NiSi (010) in Pmmn, No. 59 (film thickness 6.5 Å) was studied in PBEsol, where its work function equals 4.90 eV. Experimentally, NiSi (Pnma) has a work function of 4.82 eV.